Compound	Symmetry	System	Functional	Computed Eg [eV]
double perovskite AlO₆Sr₂Ta	Fm3̄m, #225	at 4 GPa	DD-PBE0	5.8